ordered In₀.₅Ga₀.₅As [I4̄2d], point defect Mg_Ga, growth conditions giving the lowest defect formation energy | r2SCAN+rVV10 with HSE06 band edges | energy of defect formation with the Fermi level at the gap centre: 0.50 eV
Zn₄Cu₂Sr₉O₁₄ [C2/m], point defect N_O, Wyckoff position 4i (0.08, 0, 0.59), at the chemical potential limit that most favours the defect | r2SCAN with HSE06 band edges | energy of defect formation with the Fermi level at the gap centre: 3.56 eV
RhYLa₂O₆ [P2₁/c], point defect Hᵢ, growth conditions giving the lowest defect formation energy | r2SCAN with HSE06 band edges (remark: further charges may be stable) | energy of defect formation with the Fermi level at the gap centre: 1.83 eV
Sr3O(CO4) [I4/mcm], Li on Sr's site, site 8h at 0.18 0.68 0, in the growth that favours it most | r2SCAN with HSE06 band edges | energy of defect formation with the Fermi level at the gap centre: -0.71 eV
stannite CdCu₂GeSe₄, point defect Cd_Cu, growth conditions giving the lowest defect formation energy | r2SCAN with HSE06 band edges (remark: further charges may be stable) | energy of defect formation with the Fermi level at the gap centre: 0.31 eV
Sr3MoO6 [P21/c], La on Sr's site, site 2a at 0 0 0, in the growth that favours it most | r2SCAN with HSE06 band edges (remark: further charges may be stable; Its formation energy is below zero at every Fermi level, so either the crystal takes up this defect in bulk, or a competing phase that would limit it isn't listed) | energy of defect formation with the Fermi level at the gap centre: -1.14 eV
chalcopyrite BeGeP₂, point defect V_Ge, growth conditions giving the lowest defect formation energy | r2SCAN with HSE06 band edges (remark: further charges may be stable) | energy of defect formation with the Fermi level at the gap centre: 2.27 eV
ordered In0.25Ga0.75As [P-43m], substitutional Tb on the In site, in the growth that favours it most | r2SCAN+rVV10 with HSE06 band edges | energy of defect formation with the Fermi level at the gap centre: 2.40 eV